Calculated properties

AlAs (F-43m), under a constant hydrostatic tension of 2 GPa, in shear on (111) along [11-2], other stresses relaxed, stress and strain counted from the hydrostatic state by DFT (r2SCAN) => Al-As bond length (most elongated bond of this type) under a shear strain of 17.5% 2.503 angstrom, Al-As bond length (most elongated bond of this type) under a shear strain of 21% 2.511 angstrom, Al-As bond length (most elongated bond of this type) under a shear strain of 24.5% 2.520 angstrom, Al-As bond length (most elongated bond of this type) under a shear strain of 28% 2.530 angstrom, Al-As bond length (most elongated bond of this type) under a shear strain of 31.5% 2.542 angstrom, Al-As bond length (most elongated bond of this type) under a shear strain of 35% 2.553 angstrom